{"compound": "Hf2NbS10Zr2", "space_group": "#156", "system": "external pressure of 2 GPa", "method": "OFR2", "density of states within about 0.4 eV of the Fermi level [states/eV per atom]": 0.209}
{"compound": "Mg3Se2Sn3Te4", "space_group": "#12", "system": "+1% [001] uniaxial strain", "method": "HSE06 hybrid DFT", "volume [Å³/atom]": 28}
{"compound": "SeZr", "space_group": "#189", "method": "MS0", "calculated band gap [eV]": 0.0}
{"compound": "S6VW2", "space_group": "#8", "system": "in the unit cell of TaW2S6", "method": "vdW-DF2", "remark": "doubtful: the average over energy may be far from the value at the Fermi level itself, and can even change the other way", "density of states within about 0.2 eV of the Fermi level [states/eV per atom]": 0.353}
{"compound": "Cu2O6PbSr3", "space_group": "#2", "system": "P-1 chemical order, 39% hetero-pairs", "method": "DFT (PBEsol)", "energy of formation [eV/atom]": -1.8}
{"compound": "Cl2GeLa2", "space_group": "#166", "method": "PET-MAD-S 1.6+D3(BJ) (machine-learned potential)", "volume [Å³/atom]": 30}
{"compound": "AsCa2Cs2P", "space_group": "#11", "method": "DFT (PBEsol)", "energy relative to the P4mm order [meV/atom]": -0.486}
{"compound": "Co3Ni", "space_group": "#187", "system": "external pressure of 16 GPa", "method": "TPSS", "net moment [μB/atom]": 1.4}